DFT results

compound  symmetry  case  method  remark  result  observed
Ni2CuAgIn2  Amm2  -  PBEsol+DMFT  -  largest long-lived d-shell local moment in the paramagnetic state 0.063 μ_B; largest unscreened (instantaneous) d-shell local moment 0.969 μ_B; quasiparticle mass enhancement 1.258  -
SrPt3Ga4  P4/mmm  Ni replacing Pt (Ni_{Pt}) (5-fold site), dopant: Ni, 8.33%  PBEsol  -  density of states within about 0.4 eV of the Fermi energy 0.433 states/eV per atom  -
Li3Al2GaS6  Cm  -  PBEsol  -  mean atomic volume 17.4 A^3/atom  -
Zr3Ta2AlC2  P3m1  -  HSE06  -  density of states within about 0.2 eV of the Fermi energy 0.508 states/eV per atom  -
Al5PSb4  I-4  neutral Sb vacancy (V_{Sb}), vs. pure elements, 40 atoms/cell  LDA  doubtful: it includes the strain energy of another functional's geometry  formation enthalpy 3.75 eV  -
Ta4AuSiC2  P-6m2  Cd replacing Au (Cd_{Au}), substitution level 1/4  vdW-DF-C09  -  density of states within about 0.4 eV of the Fermi energy 0.424 states/eV per atom  -
Mg2Cd2S3Te  R3m  (11-20)-oriented surface, 8.4 Å thick film  r2SCAN  -  ionization energy 5.98 eV  -
Ni2As  Fm-3m  -  MACE-MPA-0 (machine-learned potential)  -  shear modulus (VRH average) 34.99 GPa; modulus of elasticity (Hill average) 97.53 GPa; elastic stiffness constant C11 175.8 GPa; elastic stiffness constant C12 141.7 GPa; elastic stiffness constant C44 56.28 GPa; Poisson's ratio (Hill) 0.394  -
pseudolyonsite (copper(II) orthovanadate)  -  W replacing vanadium (W_{V}), substitution level 1/4  HSE06  not the ground state  computed energy separation between the highest filled and lowest empty states 0.202 eV; net spin magnetisation per cell 5 μ_B; highest spin moment of any atom 0.746 μ_B  -
LiLuNiGe  F-43m  -  HLE16  doubtful: the gap is so narrow that the bands may be inverted  electron effective mass m* 0.44 m_e  -
SrY2Ni4Ga2  C2/m  (010)-oriented surface, 6.1 Å thick film  r2SCAN  -  work function φ 3.25 eV  -
Co3NiCu4  P3m1  -  PBEsol  -  E_form 0.10 eV/atom  -
In4P3As  P3m1  (11-20)-oriented surface, 6.3 Å thick film  HISS  -  CBM depth below vacuum 4.00 eV  -
ruthenium metal (Ru)  R-3m  (11-20)-oriented surface, 6.7 Å thick film  PBEsol  -  density of states within about 0.2 eV of the Fermi energy 1.275 states/eV per atom  -
TaRhP  Pnma  (001)-oriented surface, 14.3 Å thick film  PBEsol  -  γ_surf 2.44 J m⁻²  -
Pd3Ni3GeSi5  P4mm  neutral Pd vacancy (V_{Pd}) (next to 1 Ge and 5 Si), 48 atoms per supercell  PBEsol  -  density of states within about 0.4 eV of the Fermi energy 0.310 states/eV per atom  -
Ge2Bi2Se5  P-3m1  -  evGW0@r²SCAN  -  computed minimum direct band gap 0.617 eV  -
Mg3La  P63/mmc  -  HSE06  -  density of states within about 0.2 eV of the Fermi energy 0.745 states/eV per atom  -
BaCaZn  -  (100) slab, approximately 14 Å thick, indexed in the ordered unit cell, with Sr on the outermost Ca sites  HISS+SOC  -  density of states within about 0.2 eV of the Fermi energy 0.814 states/eV per atom  -
Mg4Rh2Ag3  P-3m1  (10-10)-oriented surface, 7.7 Å thick film  PET-OMAD-S (machine-learned potential)  -  γ_surf 1.47 J m⁻²  -
Zr2NbAg  P4/mmm  (110)-oriented surface, 4.8 Å thick film  r2SCAN  -  density of states within about 0.2 eV of the Fermi energy 1.190 states/eV per atom  -
Y10In3Sn3  P-62m  -  HSE06  -  density of states within about 0.4 eV of the Fermi energy 0.523 states/eV per atom  -
TiFe2Ga  Fm-3m  neutral Ga antisite on the Ti site (Ga_{Ti}), 32 atoms per supercell  r2SCAN  doubtful  density of states within about 0.4 eV of the Fermi energy 0.928 states/eV per atom; spin polarisation of the electronic states near the Fermi level -40.56 %  -
cadmium diarsenide (CdAs2)  I4122  -  DD-RSH-CAM  -  computed width of the largest electronic gap close to EF 0.898 eV; computed energy separation between the highest filled and lowest empty states 0.898 eV  band gap = 1.0 eV (tetragonal)
TiVNi2Si3Ge  C2/m  -  MACE-MPA-0 (machine-learned potential)  doubtful: it relaxed to a cell whose proportions differ from the given one's by over 8%  E_form -0.40 eV/atom  -
Ba4MgIn  P4/mmm  (110)-oriented surface, 12.0 Å thick film  HSE06  -  computed band gap 0.00 eV  -
GaSF  P3m1  nanosheet, 2-layer stack  HSE06+D3(BJ)  -  computed band gap 1.21 eV  -
Ni5Al3  Cmmm  -  SevenNet-0 (machine-learned potential)  -  mean atomic volume 11.7 A^3/atom  -
Nb7Mn6  R-3m  (10-11)-oriented surface, 4.2 Å thick film  PET-OMat-S (machine-learned potential)  -  γ_surf 2.65 J m⁻²  -
Hf2PtS3Se3  Cm  -  rVV10  doubtful  harmonic mean of the directional hole effective masses 0.397 m_e  -
KRhSe2  P-3m1  (10-10)-oriented surface, 9.9 Å thick film  HSEsol  -  computed band gap 1.17 eV  -
AgCu2Al4  R-3m  -  EAM (force field)  -  lowest optical-branch frequency at the BZ center (negative for an imaginary mode) 51.58 cm⁻¹  -